First-principles data

[r²SCAN ΔSCF on r²SCAN+rVV10 geometries] bare InP(110), surface In atom (bonded to 3 P, and to O of the adsorbate; 0.5 Å below the adsorbate-free surface's top heavy atom) beside intact adsorbed HCOOH, coverage 0.68 per nm² (remark: its lab check passed, but had no case like this; its calibration, in a metal, may not carry over): core-level In 3d5/2 binding energy (from the vacuum level of the adsorbate-free surface, calibrated to one measured line) = 449.35 eV